reaction 13/2 [Al(N(CH3)2)3]2(g) + 12 Ti(CH3)Cl3(g) → Ti3Al(s) + 12 Al(N(CH3)2)2(CH3)(g) + 9 TiCl4(g) + 15/2 HN(CH3)2(g) + 15/2 CH3NCH2(g) | RPBE//rev-vdW-DF2 (remark: this method missed its lab check, putting depositions too far uphill) | ΔE_elec of reaction: 12.72 eV | ΔG_rxn (200 °C, each gas at 1 bar): -3.51 eV | ΔG_rxn (300 °C, each gas at 1 bar): -6.69 eV | ΔG_rxn (400 °C, each gas at 1 bar): -9.84 eV